First-principles data

formula, space group, system, method, remark, result
Pd5Mg, No. 65, "+2.4% biaxial strain in (001), no Poisson relaxation", HSE06 hybrid DFT, -, N(E) within ~0.2 eV of E_F 0.629 states/eV per atom; elastic strain energy 15.58 meV atom⁻¹; mean in-plane stress σ_∥ (positive = tensile) 6.386 GPa
ZnAuSrBa, No. 160, -, vdW-DF3-opt1, -, N(E) within ~0.2 eV of E_F 0.861 states/eV per atom; ⟨v_F⟩ 3.653 10⁵ m/s
Zn2Pt2Rh2NbTa, No. 21, -, PBEsol+SOC, -, N(E) within ~0.2 eV of E_F 0.380 states/eV per atom
TaHf3P, No. 221, -, HSE06 hybrid DFT, -, N(E) within ~0.2 eV of E_F 0.399 states/eV per atom; modulus of rigidity (Hill average) 76.32 GPa; Hill Young's modulus E_H 193.3 GPa; single-crystal elastic constant C11 310.5 GPa; single-crystal elastic constant C12 51.86 GPa; single-crystal elastic constant C44 52.83 GPa
GaSi5, No. 187, with the lattice vectors of GaAl5, HSE12s, -, N(E) within ~0.2 eV of E_F 0.383 states/eV per atom
Ti3VC2N2, No. 123, -, DFT (PBEsol), -, N(E) within ~0.2 eV of E_F 0.413 states/eV per atom; modulus of rigidity (Hill average) 213.1 GPa; Hill Young's modulus E_H 516.4 GPa; single-crystal elastic constant C11 649.9 GPa; single-crystal elastic constant C12 125.0 GPa; single-crystal elastic constant C13 134.8 GPa
AlY2Si2, No. 71, -0.5% biaxial strain parallel to (001), SCAN+rVV10, -, N(E) within ~0.2 eV of E_F 0.445 states/eV per atom
PbP, No. 160, -, v2-sregTM, -, N(E) within ~0.2 eV of E_F 0.212 states/eV per atom; ⟨v_F⟩ 5.561 10⁵ m/s
CuIr, No. 221, -, r2SCAN meta-GGA, -, N(E) within ~0.2 eV of E_F 1.713 states/eV per atom; ⟨v_F⟩ 3.224 10⁵ m/s
RhTi2, No. 139, "-3.6% biaxial strain in (001), no Poisson relaxation", HSE06 hybrid DFT, "doubtful: the average over energy may be far from the value at the Fermi level itself, and can even change the other way", N(E) within ~0.2 eV of E_F 0.310 states/eV per atom
PbTi2, No. 194, -, HSE06 hybrid DFT, "doubtful: the average over energy may be far from the value at the Fermi level itself, and can even change the other way", N(E) within ~0.2 eV of E_F 0.279 states/eV per atom
Pt3Ir, No. 123, -, r2SCAN+SOC, -, N(E) within ~0.2 eV of E_F 1.461 states/eV per atom